We ran DFT-r2SCAN on a neutral N vacancy in YMn2SiN in Cmcm (N-rich) and found that its formation energy is 3.32 eV. When a neutral Al vacancy in θ-Fe4Al13 in C2/m (site 2a at 0 0 0, Al-rich) is calculated with DFT-r2SCAN, the formation energy is 1.14 eV. When a neutral Ti vacancy in Ba3Ti3O6(BO3)2 in P-62m (Ti-rich) is calculated with DFT-r2SCAN, the formation energy is 13.29 eV. When a neutral holmium vacancy defect in tetragonal HoCuSb2 in P4/nmm, no. 129 (Ho-rich) is calculated with DFT-r2SCAN, the formation energy is 3.74 eV. We ran DFT-r2SCAN on a neutral lanthanum vacancy defect in orthorhombic La2ZrS5 in Pnma, no. 62 (La-rich) and found that its formation energy is 8.09 eV. We ran r2SCAN+U on a neutral oxygen vacancy defect in orthorhombic CaV3O7 in Pnma, no. 62 (site 4c at 0.44 0.25 0.69, O-rich) and found that its formation energy is 4.49 eV. When a neutral oxygen vacancy defect in tetragonal VMoO5 in P4/n, no. 85 (site 2c at 0.25 0.25 0.73, O-rich) is calculated with r2SCAN+U+rVV10, the formation energy is 2.69 eV. We ran DFT-r2SCAN on a neutral calcium vacancy defect in tetragonal CaCu4P2 in P42/mnm, no. 136 (Ca-rich) and found that its formation energy is 3.43 eV. When a neutral fluorine vacancy defect in monoclinic Ag2OF2 in C2/m, no. 12 (site 4i at 0.31 0 0.38, F-rich) is calculated with DFT-r2SCAN, the formation energy is 2.74 eV. When a neutral molybdenum vacancy defect in ε-MoO3 (Mo-rich) is calculated with r2SCAN+rVV10, the formation energy is 11.73 eV. When a neutral barium vacancy defect in orthorhombic BaCu2P4 in Fddd, no. 70 (Ba-rich) is calculated with DFT-r2SCAN, the formation energy is 3.86 eV. We ran r2SCAN+rVV10 on a neutral indium vacancy defect in tetragonal In2TeS4 in I4/m, no. 87 (In-rich) and found that its formation energy is 3.91 eV.